Relaxed structures from a DFT study of these cases:
- an O vacancy with added H and NH2 near the interface of SiO2 on Si(001) (model 2)
- an O vacancy near the interface of SiO2 on Si(001) (model 2)

They can include metastable forms and reference structures, such as a clean host or a free molecule. Learned potentials proposed many of the starting structures, and made any amorphous part.

A periodic cell (H9NO83Si167, charge +1, net moment 1 μB), relaxed in HSE06:
260
Lattice="12.1738 0 0 0 12.1738 0 0.0833 -0.0539 29.9199" pbc="T T T"
H 12.102 8.159 0.075
Si 9.05 6.942 0.238
Si 7.037 10.745 0.556
Si 4.113 5.254 0.687
O 7.838 7.924 0.699
Si 0.94 0.404 0.835
O 8.598 5.57 0.962
Si 10.059 3.007 1.113
O 3.898 6.801 1.096
Si 11.148 7.747 1.117
H 3.532 1.228 1.169
Si 4.92 1.755 1.244
Si 0.017 4.098 1.238
O 2.051 11.428 1.174
Si 10.918 11.638 1.284
O 2.989 9.099 1.915
Si 7.314 8.846 1.964
Si 6.158 0.05 2.23
Si 1.135 2.336 2.306
Si 8.738 4.586 2.26
Si 4.747 3.758 2.384
Si 3.548 7.653 2.44
Si 9.928 1.147 2.501
Si 12.049 6.065 2.486
Si 10.996 9.65 2.487
Si 2.518 10.563 2.477
Si 5.592 8.01 3.532
Si 6.742 4.271 3.556
Si 9.033 9.192 3.637
Si 4.362 11.497 3.63
Si 7.934 0.662 3.651
Si 2.962 3.005 3.686
Si 1.795 6.674 3.717
Si 10.274 5.457 3.843
Si 0.638 10.219 3.845
Si 11.654 1.813 3.885
Si 6.134 6.129 4.91
Si 3.682 1.165 4.983
Si 7.311 2.477 5.006
Si 4.942 9.72 5.036
Si 8.493 10.998 5.03
Si 2.394 4.835 5.059
Si 9.638 7.353 5.056
Si 0.051 12.105 5.139
Si 10.976 3.652 5.17
Si 1.223 8.426 5.181
Si 4.293 5.481 6.314
Si 1.898 0.562 6.422
Si 5.489 1.832 6.36
Si 9.117 3.031 6.436
Si 7.859 6.707 6.416
Si 11.499 7.888 6.439
Si 3.103 9.092 6.412
Si 6.709 10.366 6.418
Si 10.335 11.543 6.41
Si 0.619 4.268 6.494
Si 6.102 0.018 7.749
Si 4.883 3.663 7.722
Si 9.741 1.193 7.773
Si 1.249 2.393 7.776
Si 8.506 4.873 7.767
Si 12.141 6.089 7.818
Si 3.682 7.271 7.751
Si 7.282 8.536 7.776
Si 10.932 9.731 7.781
Si 2.483 10.917 7.776
Si 7.927 0.585 9.124
Si 11.585 1.776 9.129
Si 3.064 3.04 9.113
Si 6.697 4.247 9.123
Si 1.829 6.719 9.117
Si 5.469 7.917 9.135
Si 9.108 9.126 9.133
Si 0.611 10.341 9.106
Si 4.296 11.567 9.115
Si 10.32 5.463 9.157
Si 2.431 4.878 10.449
Si 3.664 1.199 10.474
Si 7.295 2.393 10.471
Si 10.945 3.603 10.466
Si 6.112 6.096 10.468
Si 9.723 7.319 10.49
Si 1.211 8.546 10.488
Si 4.883 9.76 10.491
Si 8.534 10.948 10.507
Si 12.19 12.128 10.521
Si 5.479 1.769 11.843
Si 9.126 2.964 11.821
Si 0.592 4.267 11.795
Si 4.278 5.474 11.782
Si 11.537 7.952 11.847
Si 3.027 9.211 11.826
Si 1.86 0.578 11.863
Si 7.917 6.725 11.857
Si 6.71 10.358 11.858
Si 10.367 11.499 11.899
Si 1.243 2.452 13.128
Si 4.881 3.631 13.128
Si 8.499 4.822 13.103
Si 12.093 6.092 13.132
Si 3.677 7.35 13.054
Si 9.722 1.147 13.224
Si 7.366 8.585 13.238
Si 2.446 10.963 13.328
Si 6.046 12.127 13.262
Si 10.975 9.702 13.352
Si 1.818 6.754 14.308
Si 5.464 7.967 14.443
Si 11.61 1.819 14.463
Si 3.076 3.032 14.482
Si 6.703 4.217 14.475
Si 10.259 5.46 14.505
Si 7.882 0.52 14.598
Si 0.617 10.387 14.745
Si 4.279 11.505 14.743
Si 9.145 9.146 14.775
Si 2.535 5.008 15.632
Si 6.158 6.138 15.688
Si 7.395 2.439 15.849
Si 10.949 3.63 15.79
Si 9.158 7.022 15.882
Si 1.407 8.431 15.886
Si 12.163 0.168 16.029
Si 3.672 1.288 15.952
Si 4.939 9.582 16.094
Si 8.508 11.006 16.168
O 7.611 6.624 16.338
Si 0.677 4.394 16.895
Si 11.71 7.466 16.91
Si 4.175 6.01 17.005
Si 5.566 1.978 17.194
Si 9.342 2.615 17.191
Si 10.115 0.297 17.253
H 9.768 6.876 17.253
Si 3.343 8.247 17.281
Si 1.827 0.873 17.359
Si 6.798 9.971 17.544
N 12.211 5.894 17.833
O 5.324 3.333 18.06
O 11.328 8.332 18.223
H 2.205 11.9 18.218
O 5.986 0.836 18.256
H 11.393 5.586 18.364
Si 1.508 2.953 18.511
H 0.709 6.189 18.545
O 9.155 3.412 18.641
Si 4.291 4.401 18.687
O 3.039 8.51 18.875
O 2.908 3.616 19.031
Si 6.036 11.601 19.028
O 9.875 10.222 19.226
O 8.932 7.843 19.326
Si 7.37 8.389 19.322
Si 10.304 8.7 19.416
Si 10.493 11.705 19.422
O 6.345 7.124 19.489
O 4.56 11.32 19.638
O 0.467 3.041 19.754
O 12.069 11.71 19.845
O 4.908 4.968 20.062
Si 8.918 3.227 20.243
O 7.089 11.715 20.255
O 7.903 2.003 20.478
Si 2.997 8.314 20.487
H 7.208 9.2 20.548
Si 5.453 6.375 20.637
O 9.663 0.127 20.675
O 2.352 0.021 20.772
O 11.13 8.588 20.775
O 10.339 2.905 20.932
O 1.519 7.792 20.895
Si 8.124 0.5 21.031
O 8.278 4.513 20.988
O 4.165 7.302 20.973
Si 3.666 11.255 20.978
Si 11.921 2.792 21.18
O 3.205 9.73 21.206
Si 0.779 12.124 21.154
O 0.231 1.356 21.711
Si 0.091 7.873 21.666
O 11.738 6.356 21.796
O 6.352 5.994 21.928
O 4.553 11.694 22.237
O 0.141 3.865 22.295
Si 7.369 4.785 22.32
O 0.645 11.025 22.293
H 7.926 0.389 22.475
O 6.609 3.414 22.742
Si 12.018 5.29 22.972
O 0.142 8.649 23.084
Si 0.065 10.209 23.541
O 8.263 5.214 23.599
O 5.002 1.557 23.729
O 1.151 5.798 23.742
Si 4.619 -0.003 23.777
O 10.724 10.715 23.797
O 10.813 5.305 24.02
Si 6.127 2.641 24.088
O 3.169 11.913 24.438
Si 9.435 4.787 24.641
O 5.737 11.384 24.615
O 7.35 1.872 24.832
O 9.571 3.177 24.754
O 0.999 10.463 24.837
O 8.223 10.622 24.785
O 3.236 5.231 25.025
O 5.613 6.349 24.962
O 6.336 8.87 24.97
Si 9.74 11.085 25.032
O 5.473 3.74 25.057
O 9.672 0.53 25.209
Si 1.656 5.412 25.215
Si 6.742 10.381 25.362
Si 8.852 1.91 25.451
Si 4.745 5.094 25.499
Si 2.396 10.972 25.494
O 0.979 3.988 25.633
Si 6.05 7.592 25.896
O 3.318 9.711 25.902
O 9.205 5.46 26.095
O 1.279 6.628 26.215
O 10.326 10.188 26.235
O 2.911 2.457 26.56
O 7.375 7.232 26.742
Si 1.383 2.918 26.79
O 0.45 1.57 26.852
O 4.852 7.899 26.933
O 2.126 11.757 26.872
O 8.789 2.203 27.032
O 6.672 10.545 26.987
O 4.742 5.142 27.113
H 3.622 2.629 27.183
Si 8.274 6.015 27.299
Si 3.737 8.992 27.3
O 12.027 8.514 27.516
Si 1.095 7.438 27.607
Si 11.133 9.881 27.59
Si 0.9 0.235 27.688
O 7.303 4.799 27.773
O 2.432 8.296 27.942
O 12.003 11.218 27.872
O 5.422 2.907 28.1
O 1.17 3.704 28.167
Si 5.769 4.496 28.161
O 5.496 0.283 28.291
O 4.434 10.038 28.332
Si 5.839 10.862 28.37
O 9.292 0.153 28.533
Si 8.877 1.715 28.554
O 9.134 6.581 28.552
O 0.918 6.286 28.748
O 10.009 9.791 28.775
Si 5.858 1.664 29.058
O 1.283 0.728 29.185
O 7.451 1.81 29.297
Si 1.309 4.8 29.321
O 9.861 2.651 29.426
O 5.479 5.12 29.612
Si 9.401 11.09 29.609
O 2.867 4.745 29.805

A periodic cell (H9NO83Si167), relaxed in HSE06:
260
Lattice="12.1738 0 0 0 12.1738 0 0.0833 -0.0539 29.9199" pbc="T T T"
H 12.098 8.159 0.07
Si 9.047 6.94 0.227
Si 7.033 10.744 0.555
Si 4.11 5.251 0.682
O 7.835 7.921 0.69
Si 0.93 0.406 0.845
O 8.597 5.566 0.947
Si 10.053 3.008 1.112
O 3.891 6.799 1.087
Si 11.143 7.747 1.111
H 3.525 1.227 1.162
Si 4.913 1.753 1.243
Si 0.012 4.098 1.239
O 2.043 11.428 1.172
Si 10.911 11.639 1.29
O 2.984 9.098 1.904
Si 7.311 8.841 1.96
Si 6.151 0.047 2.229
Si 1.126 2.338 2.312
Si 8.732 4.59 2.253
Si 4.741 3.757 2.381
Si 3.542 7.652 2.432
Si 9.918 1.149 2.5
Si 12.043 6.067 2.482
Si 10.989 9.647 2.486
Si 2.512 10.56 2.473
Si 5.586 8.008 3.526
Si 6.736 4.272 3.55
Si 9.026 9.188 3.636
Si 4.354 11.494 3.627
Si 7.927 0.661 3.651
Si 2.956 3.005 3.685
Si 1.791 6.676 3.712
Si 10.267 5.46 3.838
Si 0.633 10.218 3.842
Si 11.642 1.816 3.886
Si 6.128 6.128 4.905
Si 3.674 1.163 4.979
Si 7.303 2.477 5.002
Si 4.936 9.717 5.032
Si 8.487 10.994 5.029
Si 2.387 4.837 5.054
Si 9.632 7.352 5.057
Si 0.041 12.106 5.133
Si 10.966 3.657 5.169
Si 1.218 8.426 5.179
Si 4.286 5.479 6.309
Si 1.887 0.566 6.415
Si 5.48 1.829 6.355
Si 9.105 3.035 6.433
Si 7.851 6.704 6.414
Si 11.496 7.886 6.439
Si 3.098 9.093 6.41
Si 6.701 10.361 6.416
Si 10.331 11.54 6.409
Si 0.614 4.273 6.489
Si 6.09 0.014 7.743
Si 4.876 3.66 7.716
Si 3.675 7.268 7.746
Si 9.734 1.195 7.763
Si 1.246 2.4 7.769
Si 8.494 4.873 7.77
Si 12.137 6.088 7.821
Si 7.274 8.531 7.774
Si 10.932 9.728 7.783
Si 2.471 10.923 7.769
Si 7.918 0.586 9.11
Si 11.581 1.781 9.114
Si 3.061 3.043 9.113
Si 6.679 4.247 9.125
Si 1.828 6.715 9.12
Si 5.458 7.913 9.13
Si 9.104 9.121 9.126
Si 0.614 10.334 9.112
Si 4.276 11.577 9.11
Si 10.314 5.459 9.156
Si 3.663 1.211 10.483
Si 7.287 2.389 10.464
Si 10.94 3.598 10.463
Si 2.433 4.876 10.457
Si 6.087 6.093 10.474
Si 9.719 7.315 10.486
Si 1.216 8.535 10.5
Si 4.849 9.759 10.468
Si 8.526 10.95 10.487
Si 12.192 12.138 10.502
Si 9.116 2.957 11.812
Si 0.593 4.255 11.789
Si 4.261 5.483 11.819
Si 7.901 6.722 11.84
Si 11.536 7.939 11.846
Si 6.671 10.379 11.803
Si 1.857 0.575 11.86
Si 5.48 1.792 11.858
Si 3.034 9.187 11.854
Si 10.367 11.51 11.867
Si 1.246 2.445 13.131
Si 8.501 4.821 13.087
Si 12.102 6.072 13.129
Si 3.659 7.337 13.139
Si 9.719 1.138 13.215
Si 4.9 3.654 13.169
Si 7.309 8.608 13.16
Si 6.034 12.124 13.246
Si 10.98 9.724 13.309
Si 2.431 10.954 13.321
Si 1.775 6.731 14.384
Si 11.607 1.808 14.459
Si 3.081 3.027 14.49
Si 6.74 4.26 14.516
Si 10.261 5.423 14.473
Si 5.501 7.959 14.486
Si 7.87 0.509 14.583
Si 9.078 9.18 14.618
Si 0.619 10.346 14.738
Si 4.27 11.494 14.727
Si 2.546 4.976 15.671
Si 7.411 2.434 15.832
Si 10.979 3.616 15.794
Si 6.339 6.204 15.784
Si 9.345 7.143 15.777
Si 3.675 1.268 15.946
Si 12.162 0.129 15.994
Si 1.173 8.359 15.966
Si 4.862 9.566 16.101
Si 8.486 10.968 16.128
O 7.843 6.676 16.402
H 10.825 9.482 16.809
Si 0.682 4.373 16.958
Si 4.222 6.021 17.006
Si 11.21 8.024 17.004
Si 10.114 0.244 17.222
Si 5.578 1.983 17.175
Si 9.361 2.579 17.174
Si 1.835 0.783 17.341
Si 3.22 8.212 17.275
Si 6.744 9.961 17.533
N 0.075 5.757 17.843
O 5.352 3.349 18.03
H 2.219 11.764 18.138
O 6.014 0.858 18.252
H 11.441 5.553 18.418
H 0.733 6.238 18.443
Si 1.522 2.853 18.477
O 9.135 3.358 18.632
O 11.166 7.909 18.648
Si 4.276 4.372 18.668
O 2.991 8.477 18.887
O 2.931 3.521 18.987
Si 6.033 11.616 19.01
O 9.921 10.152 19.221
Si 7.172 8.426 19.4
Si 10.509 11.645 19.391
O 6.197 7.112 19.487
O 8.716 7.93 19.644
O 4.555 11.374 19.637
Si 10.171 8.637 19.671
O 0.514 2.895 19.756
O 12.078 11.681 19.85
O 4.845 4.912 20.081
Si 8.921 3.207 20.235
O 7.099 11.703 20.232
O 7.914 1.986 20.521
Si 2.934 8.309 20.498
O 9.675 0.096 20.632
Si 5.35 6.335 20.647
H 6.792 9.25 20.57
O 2.339 0.008 20.799
O 10.351 2.905 20.917
O 1.424 7.918 20.932
Si 8.145 0.467 21.015
O 8.267 4.497 20.971
O 4.039 7.229 21.009
Si 3.666 11.258 20.974
O 10.956 8.674 21.07
Si 11.931 2.748 21.165
O 3.256 9.719 21.193
Si 0.762 12.097 21.171
O 0.189 1.312 21.759
O 11.732 6.376 21.822
Si 12.205 7.915 21.761
O 6.304 5.969 21.912
O 4.546 11.692 22.245
O 0.159 3.858 22.251
Si 7.352 4.781 22.293
O 0.646 10.979 22.303
H 7.962 0.319 22.46
O 6.607 3.408 22.744
Si 12.021 5.268 22.948
O 0.166 8.632 23.214
O 8.254 5.221 23.57
Si 0.066 10.211 23.581
O 4.987 1.563 23.732
O 1.149 5.766 23.737
Si 4.613 0.002 23.777
O 10.724 10.732 23.815
O 10.816 5.262 24.004
Si 6.119 2.641 24.084
O 3.169 11.928 24.457
Si 9.421 4.785 24.614
O 5.732 11.393 24.622
O 9.537 3.175 24.75
O 7.328 1.86 24.841
O 8.217 10.62 24.793
O 0.984 10.518 24.881
O 3.229 5.223 25.037
O 5.601 6.352 24.959
O 6.324 8.874 24.969
Si 9.732 11.09 25.041
O 5.472 3.743 25.057
O 9.656 0.533 25.226
Si 1.646 5.399 25.212
Si 6.733 10.384 25.362
Si 8.83 1.909 25.454
Si 4.74 5.093 25.498
Si 2.398 10.994 25.516
O 0.973 3.977 25.64
Si 6.04 7.594 25.891
O 3.311 9.72 25.908
O 9.192 5.468 26.068
O 1.266 6.619 26.21
O 10.315 10.191 26.248
O 2.908 2.453 26.573
O 7.365 7.234 26.738
Si 1.378 2.91 26.795
O 0.45 1.56 26.855
O 4.844 7.9 26.931
O 2.149 11.767 26.907
O 8.772 2.208 27.037
O 6.663 10.541 26.989
O 4.744 5.142 27.113
H 3.62 2.635 27.191
Si 8.271 6.018 27.283
Si 3.729 8.993 27.3
O 12.02 8.507 27.514
Si 1.087 7.43 27.601
Si 11.131 9.878 27.593
Si 0.903 0.233 27.7
O 7.305 4.801 27.767
O 2.424 8.29 27.937
O 12.013 11.208 27.875
O 5.427 2.906 28.099
O 1.159 3.695 28.173
Si 5.772 4.496 28.159
O 5.49 0.281 28.292
O 4.428 10.033 28.339
Si 5.833 10.859 28.373
O 9.293 0.153 28.532
O 9.133 6.582 28.538
Si 8.871 1.714 28.555
O 0.913 6.28 28.744
O 10.011 9.791 28.782
Si 5.854 1.661 29.059
O 1.267 0.737 29.196
O 7.447 1.8 29.304
Si 1.304 4.795 29.322
O 9.855 2.653 29.424
O 5.479 5.118 29.61
Si 9.399 11.092 29.611
O 2.866 4.742 29.795

A periodic cell (H9NO83Si167), relaxed in HSE06:
260
Lattice="12.1738 0 0 0 12.1738 0 0.0833 -0.0539 29.9199" pbc="T T T"
H 12.1 8.162 0.073
Si 9.052 6.943 0.234
Si 7.038 10.747 0.557
Si 4.115 5.255 0.687
O 7.839 7.924 0.695
Si 0.941 0.407 0.838
O 8.602 5.569 0.955
Si 10.06 3.01 1.113
O 3.897 6.803 1.093
Si 11.148 7.749 1.116
H 3.534 1.232 1.162
Si 4.922 1.757 1.245
Si 0.019 4.1 1.24
O 2.052 11.429 1.172
Si 10.919 11.64 1.285
O 2.99 9.101 1.911
Si 7.316 8.846 1.964
Si 6.158 0.051 2.231
Si 1.136 2.339 2.309
Si 8.74 4.59 2.259
Si 4.749 3.76 2.384
Si 3.549 7.655 2.44
Si 9.929 1.149 2.5
Si 12.051 6.068 2.487
Si 10.997 9.651 2.487
Si 2.519 10.564 2.477
Si 5.593 8.012 3.532
Si 6.744 4.274 3.556
Si 9.034 9.193 3.638
Si 4.362 11.498 3.631
Si 7.936 0.664 3.651
Si 2.963 3.008 3.688
Si 1.797 6.677 3.719
Si 10.275 5.459 3.844
Si 0.64 10.221 3.845
Si 11.654 1.815 3.887
Si 6.135 6.131 4.911
Si 3.684 1.167 4.985
Si 7.314 2.48 5.006
Si 4.944 9.722 5.037
Si 8.494 10.999 5.031
Si 2.394 4.837 5.062
Si 9.639 7.354 5.058
Si 0.051 12.107 5.14
Si 10.977 3.655 5.172
Si 1.225 8.429 5.183
Si 4.295 5.483 6.316
Si 1.899 0.565 6.423
Si 5.492 1.833 6.361
Si 9.118 3.034 6.439
Si 7.86 6.708 6.419
Si 11.501 7.89 6.443
Si 3.105 9.096 6.415
Si 6.711 10.366 6.42
Si 10.336 11.544 6.412
Si 0.62 4.269 6.498
Si 6.104 0.019 7.749
Si 4.887 3.664 7.723
Si 9.743 1.194 7.774
Si 1.25 2.393 7.78
Si 8.508 4.875 7.771
Si 12.142 6.09 7.823
Si 3.684 7.274 7.754
Si 7.284 8.537 7.779
Si 10.933 9.733 7.784
Si 2.486 10.923 7.78
Si 7.929 0.584 9.126
Si 11.586 1.774 9.134
Si 3.069 3.042 9.114
Si 6.697 4.25 9.128
Si 1.831 6.721 9.122
Si 5.47 7.919 9.137
Si 9.111 9.124 9.137
Si 0.613 10.343 9.108
Si 4.299 11.573 9.12
Si 10.322 5.466 9.163
Si 3.673 1.207 10.482
Si 7.299 2.394 10.472
Si 10.947 3.603 10.469
Si 2.438 4.878 10.451
Si 6.115 6.101 10.474
Si 9.725 7.32 10.5
Si 1.208 8.549 10.491
Si 4.884 9.764 10.491
Si 8.535 10.947 10.509
Si 12.188 12.124 10.528
Si 9.126 2.966 11.822
Si 0.599 4.269 11.791
Si 4.28 5.482 11.79
Si 3.027 9.214 11.823
Si 1.865 0.577 11.862
Si 5.489 1.785 11.856
Si 7.914 6.728 11.866
Si 11.541 7.954 11.856
Si 6.711 10.354 11.859
Si 10.367 11.481 11.91
Si 1.253 2.453 13.123
Si 4.906 3.654 13.149
Si 8.514 4.824 13.107
Si 12.096 6.085 13.131
Si 3.663 7.356 13.061
Si 9.726 1.141 13.217
Si 7.368 8.591 13.249
Si 2.442 10.962 13.328
Si 6.05 12.129 13.259
Si 10.953 9.684 13.38
Si 1.806 6.769 14.321
Si 5.456 7.978 14.431
Si 11.62 1.806 14.453
Si 3.085 3.045 14.476
Si 6.729 4.258 14.506
Si 10.266 5.465 14.497
Si 7.889 0.514 14.596
Si 0.623 10.36 14.745
Si 4.279 11.507 14.737
Si 9.137 9.052 14.81
Si 2.549 5.018 15.627
Si 6.227 6.211 15.716
Si 7.405 2.442 15.841
Si 10.957 3.62 15.758
Si 3.677 1.294 15.941
Si 1.331 8.405 15.932
Si 12.172 0.15 16.009
Si 9.341 6.938 16.068
Si 4.921 9.583 16.089
Si 8.519 10.975 16.14
O 7.634 6.801 16.329
Si 0.674 4.407 16.87
Si 11.566 7.465 16.884
Si 4.196 6.035 16.989
Si 10.118 0.284 17.222
Si 5.571 1.99 17.185
Si 9.357 2.605 17.171
Si 1.827 0.878 17.341
Si 3.308 8.254 17.263
H 9.531 6.128 17.353
Si 6.789 9.978 17.523
N 12.178 5.88 17.772
O 5.323 3.349 18.042
H 2.213 11.913 18.208
O 5.982 0.859 18.264
H 11.339 5.57 18.27
O 11.354 8.235 18.326
Si 1.504 2.965 18.482
H 0.641 6.205 18.498
O 9.16 3.366 18.641
Si 4.285 4.418 18.663
O 3.037 8.519 18.871
O 2.907 3.622 19.009
Si 6.041 11.609 19.008
O 9.906 10.213 19.19
Si 7.338 8.408 19.313
O 8.896 7.87 19.352
Si 10.295 8.684 19.438
Si 10.51 11.696 19.388
O 6.316 7.137 19.483
O 4.569 11.331 19.637
O 0.472 3.035 19.739
O 12.083 11.715 19.834
O 4.897 4.966 20.053
Si 8.923 3.216 20.24
O 7.098 11.714 20.237
O 7.91 1.998 20.516
Si 2.983 8.322 20.476
H 7.144 9.215 20.538
O 9.679 0.12 20.644
Si 5.431 6.378 20.623
O 2.36 0.025 20.779
O 11.069 8.621 20.843
O 10.345 2.915 20.942
O 1.494 7.834 20.893
Si 8.143 0.481 21.017
O 8.275 4.508 20.975
O 4.135 7.292 20.974
Si 3.673 11.257 20.971
Si 0.783 12.131 21.144
Si 11.93 2.798 21.164
O 3.217 9.732 21.205
O 0.238 1.363 21.707
Si 0.071 7.899 21.67
O 11.739 6.373 21.799
O 6.34 5.995 21.914
O 4.556 11.693 22.239
O 0.156 3.876 22.279
Si 7.364 4.79 22.299
O 0.644 11.036 22.291
H 7.958 0.337 22.462
O 6.604 3.423 22.741
Si 12.022 5.295 22.957
O 0.149 8.658 23.103
Si 0.066 10.22 23.537
O 8.261 5.219 23.582
O 5 1.563 23.73
O 1.15 5.799 23.742
Si 4.621 0.002 23.772
O 10.725 10.728 23.799
O 10.817 5.3 24.011
Si 6.126 2.648 24.082
O 3.173 11.923 24.442
Si 9.432 4.794 24.624
O 5.737 11.393 24.62
O 7.346 1.878 24.832
O 9.565 3.184 24.752
O 0.995 10.483 24.84
O 8.223 10.626 24.789
O 3.234 5.233 25.03
O 5.61 6.354 24.962
O 6.334 8.876 24.97
Si 9.74 11.093 25.03
O 5.472 3.744 25.057
O 9.668 0.537 25.213
Si 1.653 5.414 25.213
Si 8.847 1.917 25.448
Si 6.741 10.387 25.361
Si 4.745 5.098 25.497
Si 2.396 10.982 25.492
O 0.979 3.99 25.636
Si 6.047 7.598 25.894
O 3.314 9.717 25.901
O 9.199 5.47 26.079
O 1.276 6.63 26.216
O 10.326 10.195 26.236
O 2.91 2.458 26.568
O 7.371 7.237 26.743
Si 1.382 2.921 26.793
O 0.451 1.572 26.854
O 4.849 7.905 26.931
O 2.131 11.762 26.876
O 8.787 2.209 27.032
O 6.672 10.548 26.988
O 4.744 5.146 27.112
H 3.624 2.639 27.185
Si 8.274 6.02 27.291
Si 3.735 8.999 27.297
O 12.026 8.516 27.515
Si 1.094 7.44 27.606
Si 11.133 9.885 27.588
Si 0.903 0.238 27.69
O 7.305 4.803 27.768
O 2.43 8.301 27.94
O 12.007 11.22 27.872
O 5.424 2.911 28.1
O 1.167 3.707 28.17
Si 5.771 4.5 28.16
O 5.498 0.287 28.29
O 4.433 10.043 28.33
Si 5.841 10.865 28.371
O 9.293 0.158 28.532
O 9.136 6.583 28.545
Si 8.878 1.72 28.553
O 0.921 6.289 28.748
O 10.009 9.796 28.773
Si 5.859 1.668 29.059
O 1.283 0.731 29.186
O 7.452 1.815 29.296
Si 1.31 4.802 29.324
O 9.863 2.656 29.424
O 5.481 5.124 29.61
Si 9.402 11.095 29.609
O 2.871 4.747 29.8
